barium manganese arsenide (space group I4/mmm) / r2SCAN+D4 (remark: in its own antiferromagnetic order) / magnetic moment per atom 0.0 μB per atom
CaZn2P2 (space group P-3m1) / MS2 / ΔHf -0.7 eV/atom